Computed values

Q: What does r²SCAN with HSE06 band edges give for interstitial F in Pb2ZrTiO6 [R3m] (with the pure elements as reservoirs) (remark: a lower state may be missing; not checked against measurements)?
A: The energy of defect formation with the Fermi level at the gap centre is -1.50 eV and the energetically most favorable charge state, Fermi level halfway between VBM and CBM is -1 e.

Task: estimate the PBEsol (partly with r²SCAN force constants) + T-matrix and Boltzmann transport result for the point defect H$_{\mathrm{i}}$ in wurtzite BeO (defect charge -1, conc. 1E20 cm-3, w/o free-carrier scattering, directional avg.) (remark: the same calculation in r2SCAN missed its lab check on dopants that give free carriers; the defect's scattering is probably a little low).
Answer: phonon heat conductivity at a temperature of 200 K 350 W/(m K), phonon heat conductivity at a temperature of 400 K 157 W/(m K) and phonon heat conductivity at a temperature of 600 K 106 W/(m K)

Q: What does HSE06 on r²SCAN geometries give for a Zn atom (bonded to 4 O at 1.89 to 2.00 Å) in non-crystalline In–Ga–Zn oxide with [In]:[Ga]:[Zn] = 4:2:3 (undefected host, quenched structure no. 4) (remark: such values missed their lab check; a learned potential made the glass)?
A: The electric quadrupole interaction constant C_Q(⁶⁷Zn) is 36.7 MHz.

Q: What does RPBE on r²SCAN+rVV10 geometries give for a shorted capacitor of tetragonal (P4mm) BaTiO3 (001) between Pd(001) electrodes (17 cation planes thick, ending in TiO2, fcc Pd strained to fit the film, abrupt single-domain model) (remark: not checked against measurements; carriers spilled into the film in r2SCAN+rVV10, so barriers and fields reflect a pinned band edge, not the interface)?
A: The out-of-plane electric field E$_z$ inside the film (negative if antiparallel to P) is -1.8 MV/cm.

Task: estimate the optB88-vdW//rev-vdW-DF2 result for bromine adatom on the (110) surface of tungsten (remark: the same calculation in rev-vdW-DF2 missed its lab check).
Answer: ΔE$_{ads}$ (negative for stable adsorption) -3.84 eV and formation energy relative to HBr(g) and H$_2$(g) -2.21 eV

Q: What does r²SCAN+rVV10//rev-vdW-DF2 give for the surface reaction SiHF_ads → SiF_ads + H_ads on single-crystal Mo(110) (remark: the same calculation in rev-vdW-DF2 missed its lab check)?
A: The intrinsic activation energy of the surface step, from the adsorbed reactant is 0.14 eV.

Q: What does r2SCAN give for N-doped amorphous In-Ga-O (one N_O, In:Ga = 1:2) (charge -1, as a nitride ion, with N bonded to Ga at 1.86 Å, Ga at 1.92 Å, Ga at 2.21 Å, In at 2.24 Å) (remark: a learned potential made the glass)?
A: The highest harmonic wavenumber of the defect with the host atoms frozen is 700 cm-1 and the Bader partial charge on that nitrogen is -1.60 e.

Task: estimate the r2SCAN result for the point defect F$_{\mathrm{i}}$ in TiSi$_2$ [Fddd] (cell axes in order of increasing length a, b, c) (remark: not checked against measurements; a host atom left its site as it relaxed).
Answer: formation energy relative to the most stable F site in the extreme Ti-rich limit, where a native defect has zero formation energy 1.28 eV, formation energy relative to the most stable F site in the extreme Si-rich limit, where a native defect has zero formation energy 1.29 eV and E$_f$ − E$_f$,min for F sites at mid-range chemical potentials 0.36 eV